Q: What does PET-OMat-S+D3(BJ) (machine-learned potential) give for a neutral germanium-site vacancy (site 2 of 3) in ordered Ge1.5Si1.5N4 (Pm) (42-atom cell, from the pure elements)?
A: The E_f is 9.04 eV.

Task: estimate the PBEsol result for a neutral Y vacancy (site 1 of 3) in Y3GaAlN5 (Cm) (30-atom cell, from the pure elements).
Answer: E_f 7.90 eV

Q: What does PET-OMAD-S (machine-learned potential) give for a neutral selenium-site vacancy (site 4 of 6) in lead tin selenide PbSnSe2 (P1) (24-atom cell, from the pure elements)?
A: The E_f is 2.02 eV.

Q: What does SevenNet-l3i5 (machine-learned potential) give for a neutral tantalum-site vacancy (site 2 of 2) in ordered Ta0.6Nb0.4C (R-3m) (40-atom cell, from the pure elements)?
A: The E_f is 4.27 eV.

Q: What does MS2 give for neutral antisite silicon on the lithium sublattice (11-fold site) in lithium silicide Li2Si (R-3m) (24-atom cell, Si-rich) (remark: doubtful: it includes the strain energy of another functional's geometry)?
A: The E_f is 1.21 eV.

Q: What does PBEsol give for a neutral strontium-site vacancy in cubic SrTiO3 (Pm-3m) (40-atom cell, from the pure elements)?
A: The E_f is 8.78 eV.

Task: estimate the PBEsol result for a neutral In vacancy (site 2 of 3) in In3GaAs2Sb2 (Pm) (32-atom cell, from the pure elements).
Answer: E_f 1.39 eV

Task: estimate the LDA result for a neutral nitrogen-site vacancy in molybdenum ruthenium nitride MoRuN2 (P63/mmc) (32-atom cell, from the pure elements) (remark: doubtful: it includes the strain energy of another functional's geometry).
Answer: E_f 1.20 eV

Task: estimate the r²SCAN result for a neutral palladium-site vacancy in L12 Pd3Fe (32-atom cell, Pd-rich) (remark: doubtful: it includes the strain energy of another functional's geometry).
Answer: E_f 1.34 eV

Task: estimate the PBEsol result for a neutral oxygen-site vacancy (next to 1 Nb and 1 Ti) in strontium titanium niobium oxide Sr2TiNbO6 (P4/mmm) (30-atom cell, from the pure elements).
Answer: E_f 6.35 eV

Q: What does RPBE give for a neutral ruthenium-site vacancy (site 1 of 2) in ordered W0.5Mo0.5Ru3 (P-6m2) (24-atom cell, from the pure elements) (remark: doubtful: it includes the strain energy of another functional's geometry)?
A: The E_f is 2.60 eV.

Task: estimate the PET-MAD-S 1.6 (machine-learned potential) result for a neutral tungsten-site vacancy in WGeSi (Cmcm) (36-atom cell, from the pure elements).
Answer: E_f 2.55 eV